Computed values

formula & symmetry & method & remark & maximum zone-center phonon frequency (no LO-TO splitting) [cm^-1] \\
\hline
Zn$_2$PCl$_2$ & C2/m & MACE-MPA-0 (machine-learned potential) & without LO-TO splitting & 378 \\
InGa2AlAs4 & I-4 & SOGGA & without LO-TO splitting & 342 \\